First-principles data

* C2H5 adsorbed on Ir(111) precovered with 2.9 PF3 per nm², 1.03 nm² cell: RPBE//rev-vdW-DF2 (remark: the same calculation in rev-vdW-DF2 missed its lab check on clean surfaces) E_f (vs. CH4(g), H2(g)) 1.65 eV, change in adsorption energy relative to the clean surface (positive = weaker binding) 0.07 eV
* CHCHCCHCH_ads on rhodium (100): RPBE//rev-vdW-DF2 (remark: the same calculation in rev-vdW-DF2 missed its lab check) E_f (vs. CH4(g), H2(g)) 5.75 eV
* CH3CHOH adsorbed on Mo(110) with a precoverage of 4.5 N(CH3)2 nm⁻², simulation cell of 1.12 nm² in the surface plane: rev-vdW-DF2 (remark: this method missed its lab check on clean surfaces; the layer rearranges into a higher form than its reference, and a lower one may exist) formation energy referenced to gas-phase CH4, H2O and H2 1.84 eV, change in adsorption energy relative to the clean surface (positive = weaker binding) 0.85 eV
* AlHCp adsorbed on Al/Cu-terminated θ-CuAl2(101): RPBE//rev-vdW-DF2 (remark: the same calculation in rev-vdW-DF2 missed its lab check; some starts fell apart, so it may be short-lived) formation energy relative to Al(s), CH4(g) and H2(g) 6.19 eV
* atomic hydrogen adsorbed on the Si-terminated (110) surface of Mo3Si with 6.7 preadsorbed iodine atoms per nm², simulation cell of 1.35 nm² in the surface plane: rev-vdW-DF2 (remark: this method missed its lab check on clean surfaces) formation energy referenced to gas-phase H2 -0.06 eV, change in adsorption energy relative to the clean surface (positive = weaker binding) 0.03 eV
* Cl on O's site in amorphous Ga-Zn oxide (Ga:Zn = 5:1), at an O site originally bonded to Ga at 1.81 Å, Ga at 1.92 Å, Zn at 2.02 Å, Fermi level at the conduction band minimum, against ½Cl2 and ½O2: HSE06 (relaxed in HSE06) (remark: a learned potential made the glass; not checked against measurements; one site in one model; the ion has left its site, so it's more like an interstitial near a neutral vacancy; includes a lasting rearrangement of the glass) defect formation energy, q = -1 3.13 eV
* Ti(CH2)Cl3/Ti5Si3(0001) with mixed Si/Ti termination: optB88-vdW//rev-vdW-DF2 (remark: the same calculation in rev-vdW-DF2 missed its lab check; the program warned about an electronic state) ΔE_form (ref. Ti(s), CH4(g), HCl(g), H2(g)) -5.90 eV